Co₄NiCu in P3m1, (11-20) surface, 6.1-Å-thick slab
functional: vdW-DF
DOS near EF (about ±0.2 eV): 1.088 states/eV per atom
electron spin polarization in an energy window around EF: -77.24 %
maximum site-projected spin moment: 1.909 Bohr magnetons

Pt₂Te₃ in C2/m, substitutional Li on the Pt site (next to 3 Pt and 3 Te), 1 out of 12
functional: r²SCAN+rVV10
energy of substitution: 0.7 eV

Hf₆C in P-31m, neutral C vacancy, cell size N_atoms = 28
functional: DFT (PBEsol)
remark: doubtful: the average over energy may be far from the value at the Fermi level itself, and can even change the other way
DOS near EF (about ±0.4 eV): 0.808 states/eV per atom

LaNi4Cu in F-43m
functional: DFT-LDA
DOS near EF (about ±0.4 eV): 1.007 states/eV per atom

CaAgSeCl in R-3m, substitutional Mg on the Ag site, 1 out of 8
functional: r²SCAN+D3(BJ)
calculated widest band gap in the vicinity of the Fermi level: 1.942 eV
calculated occupied-unoccupied gap: 0.000 eV

Cu2HgGeSSe3 in Cm, (010) surface, 4.0 Å film
functional: r2SCAN meta-GGA
electron affinity: 4.6 eV

SnPbCd₈Se₂Te₈ in Cmmm
functional: DFT (PBEsol)
volume per atom: 27 Å3/atom

Ca₆HfSe₅S₃ in Fmm2
functional: DFT (PBEsol)
B0: 49 GPa

RbScTe₂ in P6₃/mmc, (11-20) surface, 4.3-Å-thick slab
functional: HISS+SOC
calculated minimum direct band gap: 2.920 eV

Ti₅TaCo₆ in Cmmm
functional: r2SCAN meta-GGA
volume per atom: 14 Å3/atom

Ag₂AsS₃ in Imm2
functional: r²SCAN+D3(BJ)-ATM
calculated band gap: 0.0 eV

Fe₂Pd₈Pt in C2/m
functional: MS1
magnetic moment per atom: 0.9 μ_B/atom